Computed values

LAK on r²SCAN geometries run on low-density amorphous InGaZnO₄ (4.75 g/cm³), Ga atom (bonded to 3 O; to 4 O without the defect; 2.47 Å from the defect) at an O vacancy (charge +2; the missing O was bonded to 1 Ga and 2 Zn; nearest metals Ga at 2.5 Å, Zn at 2.8 Å, Zn at 2.9 Å, In at 3.0 Å and Ga at 3.7 Å) (remark: such values missed their lab check; a learned potential made the glass) finished: gallium-71 quadrupolar coupling C_Q = 56.6 MHz